Calculated properties

B2 NiAl(110) surface, 6.1-Å-thick slab by PBEsol -> average nearest-neighbour interatomic distance 2.435 Å, distance between the top and bottom atomic planes of the slab 4.215 Å, shortest nearest-neighbor distance 2.385 Å
SnGeSSe in Pm, sheet, 2 layers by rVV10 -> average nearest-neighbour interatomic distance 2.581 Å, vertical height h between the lowest and highest atoms 8.250 Å, average spacing between adjacent layers 5.508 Å
monoclinic YTaO4(100) surface in P21, 5.1-Å-thick slab by PBEsol -> average nearest-neighbour interatomic distance 1.965 Å, distance between the top and bottom atomic planes of the slab 4.389 Å, shortest nearest-neighbor distance 1.837 Å
Heusler TiCo2Sn(110) surface, 8.5-Å-thick slab by PBEsol -> average nearest-neighbour interatomic distance 2.445 Å, distance between the top and bottom atomic planes of the slab 6.864 Å, shortest nearest-neighbor distance 2.353 Å
6H-ZnS in P63mc, (10-10) surface, 10.9 Å film by r²SCAN -> average nearest-neighbour interatomic distance 2.246 Å, distance between the top and bottom atomic planes of the slab 10.41 Å, shortest nearest-neighbor distance 2.086 Å
rhombohedral CdGeO3(11-20) surface in R-3c, 5.3-Å-thick slab by r²SCAN -> average nearest-neighbour interatomic distance 1.916 Å, distance between the top and bottom atomic planes of the slab 4.496 Å, shortest nearest-neighbor distance 1.793 Å
WC-type NbN in P-6m2, (11-20) surface, 5.9 Å film by PBEsol -> average nearest-neighbour interatomic distance 2.099 Å, distance between the top and bottom atomic planes of the slab 4.195 Å, shortest nearest-neighbor distance 2.039 Å
monoclinic PdPtTe2(010) surface in P21/m, 8.0-Å-thick slab by PBEsol -> average nearest-neighbour interatomic distance 2.584 Å, distance between the top and bottom atomic planes of the slab 5.707 Å, shortest nearest-neighbor distance 2.552 Å
rhombohedral ordered Cd0.2Zn0.8S0.8Se0.2(11-20) surface in R3m, 3.9-Å-thick slab by PBE -> average nearest-neighbour interatomic distance 2.304 Å, distance between the top and bottom atomic planes of the slab 2.918 Å, shortest nearest-neighbor distance 2.263 Å
AuAg3, (111) surface slab, ca. 10 Å thick, outermost silver exchanged for cadmium by PBE -> average nearest-neighbour interatomic distance 2.929 Å, vertical height h between the lowest and highest atoms 7.683 Å, first-neighbor distance from a substitutional site to the film's host atoms 2.935 Å
monoclinic ordered W0.5Mo0.5O2 in Cm, freestanding sheet, 1L by PBE+D3(BJ) -> average nearest-neighbour interatomic distance 2.031 Å, vertical height h between the lowest and highest atoms 2.465 Å, lattice parameter a 2.820 Å, lattice constant b 4.884 Å
monoclinic CoNiSi4(100) surface in C2/m, 12.3-Å-thick slab by PBEsol -> average nearest-neighbour interatomic distance 2.286 Å, distance between the top and bottom atomic planes of the slab 10.62 Å, shortest nearest-neighbor distance 2.252 Å